* Pd5CdSe (space group P4/mmm), Al_{Cd}, 1 of 4 replaced: PET-OMat-S (machine-learned potential) substitutional energy -1.3 eV
* calcium chloride (space group Fm-3m), (110) surface, 9.4 Å thick: revPBE (remark: doubtful: it includes the strain energy of another functional's geometry) surface energy 0.1 J/m²
* ScAlN2 (space group P4/mmm), (110) surface, 15.0 Å thick: LDA E_vac − E_CBM 2.9 eV
* HfSiSe (space group P4/nmm), (100) surface, 7.2 Å film: PBEsol ionization potential (IP) 4.6 eV